crystal & symmetry & system & functional & remark & result \\
\hline
LiFeP & P4/nmm & +4.5% uniaxial strain along [110], other dimensions held & GGA-PBEsol & - & average distance from each atom to its closest neighbor 2.363 angstrom; minimum first-shell distance around Fe 2.212 angstrom; maximum first-shell Fe–neighbour separation r$_{max}$ 2.212 angstrom \\
CdS (cadmium sulfide) & #154 & - & rev-vdW-DF2 & doubtful & average distance from each atom to its closest neighbor 2.568 angstrom; a-axis length 3.922 angstrom; mean bond length between the Cd site and its 2 nearest neighbours 2.568 angstrom \\
Ge$_2$P$_2$Te & - & isolated sheet, in-plane ε$_{xx}$ = ε$_{yy}$ = +2.4% & GGA-PBEsol & - & average distance from each atom to its closest neighbor 2.445 angstrom; geometric thickness (center to center of the outermost atoms) 7.593 angstrom; minimum first-shell distance around Te 2.765 angstrom; maximum first-shell Te–neighbour separation r$_{max}$ 2.765 angstrom \\
zinc-blende gallium nitride & - & +3% biaxial strain in (001), no Poisson relaxation & GGA-PBEsol & - & average distance from each atom to its closest neighbor 1.987 angstrom; minimum first-shell distance around Ga 1.987 angstrom; maximum first-shell Ga–neighbour separation r$_{max}$ 1.987 angstrom \\
GaAlO$_3$ & #8 & +3% strain along the [001] axis, no transverse cell relaxation & GGA-PBEsol & - & average distance from each atom to its closest neighbor 1.844 angstrom; minimum first-shell distance around Ga 1.830 angstrom; maximum first-shell Ga–neighbour separation r$_{max}$ 2.070 angstrom \\
SnPbSSe & #6 & -2.25% strain along the [010] axis, no transverse cell relaxation & rev-vdW-DF2 & - & average distance from each atom to its closest neighbor 2.730 angstrom; minimum first-shell distance around Sn 2.586 angstrom; maximum first-shell Sn–neighbour separation r$_{max}$ 2.793 angstrom \\
In2TeSe & Cm & +1.12% shear strain between [001] and [010] & r2SCAN+D3(BJ) & - & average distance from each atom to its closest neighbor 2.699 angstrom; minimum first-shell distance around In 2.651 angstrom; maximum first-shell In–neighbour separation r$_{max}$ 2.840 angstrom \\
GaSn$_{11}$ & #8 & -2.4% biaxial strain in (001), no Poisson relaxation & GGA-PBEsol & - & average distance from each atom to its closest neighbor 2.909 angstrom; minimum first-shell distance around Ga 2.762 angstrom; maximum first-shell Ga–neighbour separation r$_{max}$ 3.323 angstrom \\
Sc$_3$Y$_2$N$_5$ & #139 & lattice fixed to that of Sc$_3$In$_2$N$_5$ & GGA-PBEsol & - & average distance from each atom to its closest neighbor 2.207 angstrom; mean bond length between the Y site and its 6 nearest neighbours 2.313 angstrom \\
SnSi$_3$ & #166 & lattice fixed to that of GeSi$_3$ & GGA-PBE & - & average distance from each atom to its closest neighbor 2.335 angstrom; mean bond length between the Sn site and its 4 nearest neighbours 2.470 angstrom \\
L11 CuPt & #166 & lattice fixed to that of NiPt & GGA-PBEsol & - & average distance from each atom to its closest neighbor 2.601 angstrom; mean bond length between the Cu site and its 12 nearest neighbours 2.639 angstrom \\
ZrTaSiN & #160 & lattice fixed to that of ZrVSiN & LDA & - & average distance from each atom to its closest neighbor 2.238 angstrom; mean bond length between the Ta site and its 3 nearest neighbours 2.093 angstrom \\
hexagonal GeSb2Te4 & R-3m & +3.6% shear strain between [11-20] and [1-100] & GGA-PBE & - & average distance from each atom to its closest neighbor 2.982 angstrom; minimum first-shell distance around Ge 2.963 angstrom; maximum first-shell Ge–neighbour separation r$_{max}$ 3.003 angstrom \\
BaSrTi$_2$O$_6$ (BST50) & #160 & +2% biaxial strain in (0001), no Poisson relaxation & GGA-PBEsol & - & average distance from each atom to its closest neighbor 2.053 angstrom; minimum first-shell distance around Sr 2.688 angstrom; maximum first-shell Sr–neighbour separation r$_{max}$ 2.934 angstrom \\
GaAs & Fm-3m & on the lattice of InAs & GGA-PBEsol & - & average distance from each atom to its closest neighbor 2.825 angstrom; mean bond length between the Ga site and its 6 nearest neighbours 2.825 angstrom \\
NaTaN$_2$ & #166 & lattice fixed to that of CuTaN$_2$ & r²SCAN & - & average distance from each atom to its closest neighbor 1.974 angstrom; mean bond length between the Na site and its 2 nearest neighbours 1.948 angstrom \\